Calculated properties

Zr2Cu2GeSiAs2 (P-4m2) by PET-MAD-S 1.6 (machine-learned potential) → bulk modulus B 108 GPa
NbMoSe3Te (P3m1) by rVV10 → bulk modulus B 44 GPa
Mo3Cr (Pm-3n) by r2SCAN → bulk modulus B 272 GPa
Ti6HfV2In3 (Cmmm) by PET-OMat-S (machine-learned potential) → bulk modulus B 100 GPa